Computed values

According to GGA-PBEsol, c-BP (ε_biax = -3% in the (001) plane) has a softest optical mode frequency at q = 0 (negative if unstable) of 846.3 cm^-1.

At the GGA-PBEsol level, vacancy-ordered double perovskite Cs2PtCl6 [Fm-3m] (uniaxially strained by +1% along [111]) shows a softest optical mode frequency at q = 0 (negative if unstable) of 47.70 cm^-1, a ⟨ε_∞⟩ of 3.225 and a n_avg (long-wavelength limit, mean over directions) of 1.796. In experiments on unstrained Cs2PtCl6 (cubic I1_1, Fm-3m), the refractive index is 1.757 (at 589 nm).

At the SevenNet-l3i5 (machine-learned potential) level, SbAs [R3m] (sheared by +3% between the [11-20] and [0001] axes) shows a softest optical mode frequency at q = 0 (negative if unstable) of 125.8 cm^-1.

According to PET-OMat-S+D3(BJ) (machine-learned potential), ZrSiC2 [P63mc] has a softest optical mode frequency at q = 0 (negative if unstable) of 44.46 cm^-1.

At the GGA-PBE level, B19 TiPd (uniaxially strained by +3% along [010]) shows a softest optical mode frequency at q = 0 (negative if unstable) of 76.17 cm^-1.

According to GFN1-xTB (tight binding), ordered Si0.125Ge0.875 [Amm2] (+2% [010] uniaxial strain, lateral dimensions fixed) has a softest optical mode frequency at q = 0 (negative if unstable) of 53.25 cm^-1.

At the PET-OMat-S (machine-learned potential) level, CaMgB8 [Pmn21] shows a softest optical mode frequency at q = 0 (negative if unstable) of 123.7 cm^-1.

At the GGA-PBE level, SnSi3Ge4 [P-43m] shows a softest optical mode frequency at q = 0 (negative if unstable) of 73.01 cm^-1.